Calculated properties

1. C₁₀H₁₀N₄O₄S₂ (space group P2₁/c): HSE06 calculated band gap 3.35 eV